HISS gives interstitial Pt in 4H-CSi (net spin moment: 1 μB for charge +1, 0 μB for charge 0) (remark: such values missed their lab check) a Franck–Condon energy EFC in final charge state +1, from the ground-state geometry of initial charge state 0 of 0.54 eV, a Huang–Rhys factor S for relaxation in charge state +1 from the geometry of charge state 0 of 20, an effective phonon energy at charge +1, +1/0 configuration coordinate of 24 meV, a Franck–Condon energy EFC in final charge state 0, from the ground-state geometry of initial charge state +1 of 0.89 eV, a Huang–Rhys factor S for relaxation in charge state 0 from the geometry of charge state +1 of 19 and an effective phonon energy at charge 0, +1/0 configuration coordinate of 45 meV.
r2SCAN gives a defect pair of interstitial H and substitutional Pd in diamond cubic Si [Fd-3m, #227] (net spin moment: 1 μB for charge 0, 0 μB for charge -1) (remark: the spin is unsure; such values missed their lab check) a Franck–Condon energy EFC in final charge state 0, from the ground-state geometry of initial charge state -1 of 0.14 eV and a Franck–Condon energy EFC in final charge state -1, from the ground-state geometry of initial charge state 0 of 0.14 eV.
HSE06 predicts that a defect pair of interstitial H and Sn substituting for Ga in GaInO4Zn [P2/m, #10] (ordered cations, spin moment of 1 μB in the +1 charge state and 0 μB in the 0 charge state, with the 0 state in a metastable geometry) (remark: one charge is never the lowest (negative U); the pair isn't bound at some charges; such values missed their lab check) has a Franck–Condon energy EFC in final charge state +1, from the ground-state geometry of initial charge state 0 of 1.50 eV.
r2SCAN gives Mn substituting for Si in zinc-blende Si0.5Ge0.5 (chemically ordered alloy, total spin moment of 4 μ_B in the -1 charge state and 5 μ_B in the -2 charge state) (remark: such values missed their lab check) a Franck–Condon energy EFC in final charge state -1, from the ground-state geometry of initial charge state -2 of 0.06 eV, a Huang–Rhys factor S for relaxation in charge state -1 from the geometry of charge state -2 of 4.5, an effective phonon energy at charge -1, -1/-2 configuration coordinate of 13 meV, a Franck–Condon energy EFC in final charge state -2, from the ground-state geometry of initial charge state -1 of 0.07 eV, a Huang–Rhys factor S for relaxation in charge state -2 from the geometry of charge state -1 of 5.2 and an effective phonon energy at charge -2, -1/-2 configuration coordinate of 14 meV.
r2SCAN gives Te substituting for O in quartz (O2Si) [P3_221, #154] (overall spin moment 2 μB when the defect charge is +2, 1 μB when it is +1, metastable arrangement when it is +1) (remark: such values missed their lab check) a Franck–Condon energy EFC in final charge state +1, from the ground-state geometry of initial charge state +2 of 1.55 eV.
HISS gives Sb substituting for N in beta-N4Si3 [P6_3/m, #176] (at the N site with 3 Si neighbors (average distance 1.74 Å), spin moment 0 μB in the 0 charge state and 1 μB in the -1 charge state) (remark: it has rearranged away from the named sites; one charge is never the lowest (negative U); such values missed their lab check) a Franck–Condon energy EFC in final charge state 0, from the ground-state geometry of initial charge state -1 of 1.81 eV, a Huang–Rhys factor S for relaxation in charge state 0 from the geometry of charge state -1 of 35, an effective phonon energy at charge 0, 0/-1 configuration coordinate of 48 meV, a Franck–Condon energy EFC in final charge state -1, from the ground-state geometry of initial charge state 0 of 1.23 eV, a Huang–Rhys factor S for relaxation in charge state -1 from the geometry of charge state 0 of 22 and an effective phonon energy at charge -1, 0/-1 configuration coordinate of 50 meV.
DD-r2SCAN predicts that P substituting for O in c-In2O3 (net spin moment: 1 μB for charge +4, 0 μB for charge +3) (remark: it has rearranged away from the named sites; one charge is never the lowest (negative U); such values missed their lab check) has a Franck–Condon energy EFC in final charge state +4, from the ground-state geometry of initial charge state +3 of 1.19 eV and a Franck–Condon energy EFC in final charge state +3, from the ground-state geometry of initial charge state +4 of 0.87 eV.
r2SCAN gives Mn on Ga's site in wurtzite GaN [P63mc] (net spin 4 μB at charge 0 and 5 μB at charge -1) (remark: such values missed their lab check) a Franck–Condon energy EFC in final charge state 0, from the ground-state geometry of initial charge state -1 of 0.57 eV, a Huang–Rhys factor S for relaxation in charge state 0 from the geometry of charge state -1 of 9.4, an effective phonon energy at charge 0, 0/-1 configuration coordinate of 55 meV, a Franck–Condon energy EFC in final charge state -1, from the ground-state geometry of initial charge state 0 of 0.62 eV, a Huang–Rhys factor S for relaxation in charge state -1 from the geometry of charge state 0 of 11 and an effective phonon energy at charge -1, 0/-1 configuration coordinate of 53 meV.
DD-r2SCAN predicts that a vacancy on the Al sublattice in α-Al2O3 [R-3c, #167] (overall spin moment 2 μB when the defect charge is -1, 1 μB when it is -2, metastable arrangement when it is -1) (remark: such values missed their lab check) has a Franck–Condon energy EFC in final charge state -1, from the ground-state geometry of initial charge state -2 of 1.59 eV, a Huang–Rhys factor S for relaxation in charge state -1 from the geometry of charge state -2 of 23, an effective phonon energy at charge -1, -1/-2 configuration coordinate of 62 meV, a Franck–Condon energy EFC in final charge state -2, from the ground-state geometry of initial charge state -1 of 1.71 eV, a Huang–Rhys factor S for relaxation in charge state -2 from the geometry of charge state -1 of 23 and an effective phonon energy at charge -2, -1/-2 configuration coordinate of 68 meV.
HSE06 predicts that Ir substituting for Hf in m-HfO2 (net spin moment: 0 μB for charge -1, 1 μB for charge -2) (remark: a lower electronic state was found; one charge is never the lowest (negative U); such values missed their lab check) has a Franck–Condon energy EFC in final charge state -1, from the ground-state geometry of initial charge state -2 of 3.18 eV.
HISS gives a vacancy on the O sublattice in β-Ga2O3 [C2/m, #12] (O site surrounded by 3 Ga atoms averaging 1.91 Å away, m_tot(q = +1) = 1 μB, m_tot(q = 0) = 0 μB, q = 0 not in its ground-state configuration) (remark: one charge is never the lowest (negative U); such values missed their lab check) a Franck–Condon energy EFC in final charge state +1, from the ground-state geometry of initial charge state 0 of 1.53 eV, a Huang–Rhys factor S for relaxation in charge state +1 from the geometry of charge state 0 of 54, an effective phonon energy at charge +1, +1/0 configuration coordinate of 25 meV, a Franck–Condon energy EFC in final charge state 0, from the ground-state geometry of initial charge state +1 of 1.35 eV, a Huang–Rhys factor S for relaxation in charge state 0 from the geometry of charge state +1 of 45 and an effective phonon energy at charge 0, +1/0 configuration coordinate of 25 meV.
HISS predicts that Si substituting for Zr in baddeleyite (O2Zr) (net spin moment: 1 μB for charge -1, 0 μB for charge -2) (remark: a lower electronic state was found; such values missed their lab check) has a Franck–Condon energy EFC in final charge state -1, from the ground-state geometry of initial charge state -2 of 1.33 eV, a Huang–Rhys factor S for relaxation in charge state -1 from the geometry of charge state -2 of 22, an effective phonon energy at charge -1, -1/-2 configuration coordinate of 55 meV, a Franck–Condon energy EFC in final charge state -2, from the ground-state geometry of initial charge state -1 of 1.07 eV, a Huang–Rhys factor S for relaxation in charge state -2 from the geometry of charge state -1 of 20 and an effective phonon energy at charge -2, -1/-2 configuration coordinate of 49 meV.
r2SCAN gives substitutional Ni in diamond-cubic Ge (net spin moment: 2 μB for charge 0, 1 μB for charge -1) (remark: the spin is unsure; from an extrapolated curve; such values missed their lab check) a Franck–Condon energy EFC in final charge state 0, from the ground-state geometry of initial charge state -1 of 0.07 eV and a Huang–Rhys factor S for relaxation in charge state 0 from the geometry of charge state -1 of 7.7.